DFT results

Ge(100)-(2×1), with one OH and one H on each dimer, and every OH on the same side of the row, band of the O-H stretch of weakly hydrogen-bonded OH bonded to Ge and Hf (one mode per cell) at the reacting site after the step O-H* + HfCl4 → O-HfCl3* + HCl, 1.3 nm² cell by rev-vdW-DF2 (remark: the product may have lower forms) → mean length of the stretching bonds 0.983 Å
cubic HfN in Fm3̄m, #225, In impurity, element-rich limits at μi = μi(pure element) or where a vacancy formation energy reaches zero, other compounds neglected by optB86b-vdW on r2SCAN geometries (remark: not checked against measurements) → equilibrium activation energy of diffusion as an interstitial, from its most stable site (Hf-rich) 11.03 eV, equilibrium activation energy of diffusion as an interstitial, from its most stable site (N-rich) 12.69 eV
gas-phase reaction Hf(N(CH3)2)3Cp + cyclo[OSiH2OSiH2] → Hf(OSiH2OSiH2(cyclo[CHCHCHCHCH]))(N(CH3)2)3, second reactant: a molecular model of a siloxane ring of two Si; surface modeled: silica by ωB97X-D3(BJ) → reaction entropy at 298 K and 1 bar -142.7 J/(mol K), zero-point contribution to the reaction enthalpy 0.1 kJ/mol
atomic Pt on PtSi(011), Si termination, axis convention b < a < c, precovered by 15.8 Si per nm², in-plane cell area 1.58 nm² by RPBE//rev-vdW-DF2 (remark: the same calculation in rev-vdW-DF2 missed its lab check on clean surfaces; the surface itself rearranges; the search may have missed a lower arrangement of the layer) → formation energy (against Pt(s)) -1.09 eV, change in adsorption energy from the clean surface (positive if weaker) -1.51 eV
neutral In–N bond hydrolysis in InCl₂(H₂O)–NHIn(OH)₂(H₂O) (InN cluster model) in water, neat H₂O, hydrolytic route, 3 added explicit H₂O by LC-ωPBE-D3(BJ)/SMD//B3LYP-D4 (remark: this method missed its lab check; includes the metal's uptake of water; the metal may hold too few waters; forms with a further bridge, which can be much lower, were left out) → Gibbs energy of the reactant complex relative to the separated reactants (25 °C) -20.9 kJ/mol, Gibbs energy of the transition state relative to the separated reactants (In-N breaks and 2 H transfers, 25 °C) 44.0 kJ/mol, Gibbs energy of the product complex relative to the separated reactants (25 °C) -41.9 kJ/mol
scission of Al(CH₃)₃F* into Al(CH₃)₂F* and CH₃* on Al-terminated ZrAl₃ (110) in the D0₂₃ (ZrAl3-type) structure by r2SCAN+rVV10//rev-vdW-DF2 (remark: the same calculation in rev-vdW-DF2 missed its lab check; no saddle was found on the path) → energy of the proposed path's top above the adsorbed reactant 0.28 eV
amorphous oxide of Ga and Zn in the atomic ratio 2:1, O atom (bonded to 2 Ga and 1 Zn; 3.60 Å from the defect) at an O vacancy (charge +2; the missing O was bonded to 2 Ga and 1 Zn; nearest metals Zn at 2.2 Å, Ga at 2.9 Å, Ga at 3.4 Å, Ga at 3.4 Å and Zn at 3.4 Å) by HSE06 on r2SCAN geometries (remark: such values missed their lab check; a learned potential made the glass; includes a lasting rearrangement of the glass) → quadrupole coupling C_Q of ¹⁷O -4.99 MHz
CH4 adsorbed on Al-terminated γ-TiAl(110) precovered with 4.4 Al(CH3) per nm², in-plane cell area 1.37 nm² by rev-vdW-DF2 → C-H bond length within the adsorbate 1.10 Å
S diffusion along the coherent interface of Cu(111) with two sheets of h-BN, matched at 1:1 surface cells, rotated by 0°, BN strained by 0.7% and 0.7% by rev-vdW-DF2 (remark: the same calculation in r2SCAN missed its lab check; an idealized interface) → energy of the substitutional S above the most stable state of S there 0.00 eV, energy of the pair of substitutional S and a vacancy on Cu sites above the most stable state of S there 0.50 eV, energy of the S interstitial or interstitialcy above the most stable state of S there 0.83 eV
monoclinic ZrO₂, gallium–vacancy defect pair (Ga_Zr–Vac_O), charge -2, spin 1/2, on the O site with 3 Zr at a mean 2.09 Å, about C1 symmetry, nucleus: O with 4 Zr at 2.14 to 2.28 Å, 2.21 Å from the atom with the most spin by DD-PBE0 on HSE06 geometries → isotropic ¹⁷O hyperfine coupling a -0.10 MHz, axial ¹⁷O hyperfine coupling b (A∥ = a + 2b) -5.92 MHz, quadrupole coupling eQVzz/h of ¹⁷O -0.32 MHz, net spin on the atom (in its Voronoi cell) 0.066 electrons
SiH₃Cl* → SiH₂Cl* + H* on F-precovered, Si-terminated tetragonal WSi₂(112) (16.9 F/nm²), in-plane cell area 1.24 nm² by harmonic transition-state theory on r2SCAN+rVV10//rev-vdW-DF2 (remark: the same calculation in rev-vdW-DF2 missed its lab check on clean surfaces' barriers; the layer has a lower arrangement that the search missed; the barrier may be too high, as the path starts above the reactants' lowest state; the surface itself rearranges; the layer rearranges into a higher form than its reference, and a lower one may exist; may include a further rebuilding of the surface) → log10 of the reaction probability per collision from the gas (300 °C, if the layer doesn't block it) -22.6
theta-Al₂O₃, oxygen divacancy (Vac_O–Vac_O), charge +1, spin 1/2, on the O site with 3 Al at a mean 1.83 Å and the O site with 3 Al at a mean 1.79 Å, about C1 symmetry, nucleus: Al with 2 O at 1.78 to 1.81 Å, with the most spin by DFT-HSE06 (remark: this charge is never the stable one; the isotropic part lacks core polarization) → principal ²⁷Al hyperfine value (smallest in size) -32.0 MHz, principal ²⁷Al hyperfine value (middle in size) -41.8 MHz, principal ²⁷Al hyperfine value (largest in size) 45.1 MHz
Rh in Fm-3m, step along [1-12] on the (110) surface, unreconstructed, one layer high, from the vicinal (11 9 -1) surface with terraces 10.9 Å wide, for the Rh atom with 8 neighbours within 3.20 Å by DFT-PBEsol → outward displacement from the bulk site (normal to the vicinal surface) -0.07 Å, mean change in its bond lengths from the bulk -1.4 %, centre of its occupied d states (relative to the Fermi level) -2.52 eV
ScF3(100) at its sixfold site, reaction Sc(Me2amd)* + F* + H(Me2amd)(g) → Sc(Me2amd)2* + HF(g) (Me2amd = N,N'-dimethylacetamidinate) at a top Sc atom (originally bonded to 6 F), 1.62 nm² cell by RPBE//r2SCAN+rVV10 (remark: not checked against measurements; a state may be metastable) → reaction energy of the ligand's uptake 2.39 eV
S-substituted N dangling bond with two Si back-bonds near the Si₃N₄/polar GaN interfaces, 5.4 Å deep in a-Si₃N₄ on Ga-face GaN (0001), interface 1 by DFT-r2SCAN (remark: one site in one model; not checked against measurements) → passivation reaction energy (negative if exothermic) exchanging atoms with orthorhombic S8 and N2 molecules (Fermi level at mid-gap of GaN) -0.42 eV
gas-phase ligand exchange Cu(P(CH3)3)(acac) + BH3 → CuH(P(CH3)3) + BH2OC(CH3)(CHC(CH3)(O)), acac: acetylacetonate by r2SCAN-D4//ωB97X-D3(BJ) (remark: not checked against measurements) → activation enthalpy at 298 K (from separated reactants, singlet path) 18.5 kJ/mol
diamond (C), beryllium–beryllium defect pair (Be_C–Be_C), charge +1, spin 1/2, about Cs symmetry, nucleus: C with 3 C at 1.50 to 1.57 Å and 1 Be at 1.60 Å, 4.06 Å from the atom with the most spin by PBEsol on HSE06 geometries → isotropic ¹³C hyperfine coupling a 19.6 MHz, axial ¹³C hyperfine coupling b (A∥ = a + 2b) 9.71 MHz, net spin on the atom (in its Voronoi cell) 0.073 electrons
3R-MoS₂ in R3m, #160, lithium interstitial defect, using elemental reference phases for the atomic chemical potentials by rev-vdW-DF2 with HSE06 band edges (remark: a lower state may be missing; not checked against measurements) → formation energy with Fermi level in mid gap -1.12 eV, most stable charge with Fermi level in mid gap 1 e
wurtzite ZnO, substitutional osmium impurity at the zinc site, charge +1, spin 3/2, about Cs symmetry, nucleus: Zn with 4 O at 1.95 to 1.97 Å, 3.53 Å from the atom with the most spin, mean of 2 alike by r2SCAN on HSE06 geometries (remark: the ground state is unsure; the isotropic part lacks core polarization) → isotropic ⁶⁷Zn hyperfine coupling a 4.44 MHz, axial ⁶⁷Zn hyperfine coupling b (A∥ = a + 2b) 0.27 MHz
amorphous InGaZnO_x (In/Ga/Zn molar ratio 10/1/1), In atom (with a share of the trapped electrons; neighbours O at 2.15, 2.16 and 2.24 Å; nearest metal In at 2.85 Å; 2.09 Å from the defect) at an O vacancy holding one H (charge -1; as H on metal; the missing O was bonded to 3 In and 1 Zn; nearest metals In at 2.1 Å, In at 2.1 Å, Zn at 2.2 Å, In at 2.6 Å and Zn at 3.7 Å) by LAK on r2SCAN geometries (remark: such values missed their lab check, which had only other elements; a learned potential made the glass; it may ionize in a larger cell; metals trap two of the electrons, and in HSE06 such forms are almost never as stable as charge +1; the sign means little, as η is near 1) → quadrupole coupling C_Q of ¹¹⁵In -342 MHz, field-gradient asymmetry η 0.94
Co atom dissolved interstitially in amorphous Hf₂Si₂O₅N₂, q = -1, midgap Fermi level, mean over the most stable site in each supercell by HSE06 on r2SCAN geometries (remark: not checked against measurements; a learned potential made the glass) → solution energy (against a free Co atom) -0.45 eV
rutile SnO₂ in P4₂/mnm, #136, Ruᵢ diffusion, path: the lowest for long-range travel, charge +2 by DFT-PBEsol (remark: a change of spin could lower the barrier; not checked against measurements) → migration barrier 1.84 eV
aqueous hydrolysis of the B-N bond in the boron nitride cluster model B(NH₂)(OH)-NHB(NH₂)₂, +3 explicit H2O, pure H2O, associative by ωB97M-V/SMD//B3LYP-D4 (remark: this method missed its lab check) → Gibbs energy barrier at 25 °C (largest rise from the reactants or any minimum reached first) 85.9 kJ/mol, log10 of the Eyring rate per bond in s⁻¹ (25 °C, in pure water) -2.3
A-type La₂O₃, substitutional platinum impurity at the lanthanum site by r2SCAN with HSE06 band edges (remark: a further charge may be stable) → lowest stable charge -3 e
hexagonal MoP in P6̄m2, #187, Bᵢ diffusion by DFT-r2SCAN (remark: not checked against measurements) → migration barrier for diffusion along [001] (without zero-point energy) 0.82 eV, migration barrier for diffusion along [001] (with zero-point energy) 0.80 eV
m-HfO₂, nitrogen–strontium defect pair (N_O–Sr_Hf), q = +3, 3-fold coordinated O site, host O–Hf bond lengths 2.04–2.14 Å by DFT-r2SCAN (remark: such values missed their lab check) → initial-state O 1s binding-energy shift from the perfect crystal (one atom 5.5 Å from the defect's centre) 1.07 eV
H interstitial in amorphous Al-Sn-Zn-O (Al:Sn:Zn = 1:2:4) by HISS (remark: a learned potential made the glass; not checked against measurements; some of its traps are shallow in r2SCAN, and may ionise in a larger cell) → standard deviation over sites of the energy as a hydroxyl beside two trapped electrons less that as a hydride (charge -1) 0.44 eV
luzonite AlGa₃As₄ in P4̄3m, #215, substitutional antimony impurity at the aluminum site, ordered structure, atoms exchanged with the bulk elements by r2SCAN with HSE06 band edges (remark: not checked against measurements) → formation energy with Fermi level in mid gap 2.90 eV, most stable charge with Fermi level in mid gap 1 e
orthorhombic ZrSi₂ in Cmcm, #63, substitutional iron impurity at the zirconium site, element-rich limits at μi = μi(pure element) or where a vacancy formation energy reaches zero, other compounds neglected by DFT-r2SCAN (remark: not checked against measurements; may not be converged with the cell's size) → solution energy (Zr-rich, Fe from bulk Fe) 3.12 eV, solution energy (Si-rich, Fe from bulk Fe) 1.53 eV
bixbyite In2O3 in Ia-3, Tc on In's site, charge +3, spin 1/2, on the In site with 6 O at a mean 2.19 Å, about C2 symmetry, nucleus: Tc with 6 O at 1.78 to 2.18 Å, part of the defect and with the most spin by DD-PBE0 on HSE06 geometries (remark: not checked against measurements) → quadrupole coupling eQVzz/h of ⁹⁹Tc -15.5 MHz
one additional H atom incorporated in an amorphous Ru₇₀Ta₃₀ matrix, in one cell, at the most stable site, with nearby atoms Ru 1.84, Ru 1.85, Ru 2.02, Ta 2.31, Ta 2.48 Å away, without zero-point energy by DFT-r2SCAN (remark: this method missed its lab check on diffusion barriers; a learned potential made the glass) → solution energy at the most stable site (per atom, from H2 gas) -0.20 eV
4H-SiC, phosphorus–vacancy defect pair (P_Si–Vac_Si), hexagonal and quasi-cubic Si sites, net spin 3 μB at charge 0 and 2 μB at charge -1, metastable configuration at charge 0 by HISS (remark: this method missed its lab check) → transition level above valence band (0/-1) 2.09 eV, transition level below conduction band (0/-1) 1.59 eV